Cu on Ga's site with added H (charge 0; spin moment 1 μB; 3.6 Å into the amorphous InGaZnO4 from the interface; nearest its centre are O at 1.1 Å, O at 1.8 Å and Ga at 2.0 Å) in a stack of amorphous SiO2 on amorphous InGaZnO4 (model 2) was studied in PBEsol on HSE06 geometries (remark: atoms' shifts narrowly missed their lab check; one small model of the interface; a lower structure may be missing), where its defect-induced initial-state ΔE_B(O 1s) for one atom at a distance of 2.7 Å from the defect center equals -0.26 eV, its defect-induced initial-state ΔE_B(O 1s) for one atom at a distance of 3.2 Å from the defect center equals -0.34 eV, its defect-induced initial-state ΔE_B(O 1s) for one atom at a distance of 3.4 Å from the defect center equals 0.16 eV, its defect-induced initial-state ΔE_B(O 1s) for one atom at a distance of 3.6 Å from the defect center equals 0.17 eV, its defect-induced initial-state ΔE_B(Ga 2p) for one atom at a distance of 3.6 Å from the defect center equals 0.20 eV and its defect-induced initial-state ΔE_B(O 1s) for one atom at a distance of 3.7 Å from the defect center equals 0.23 eV.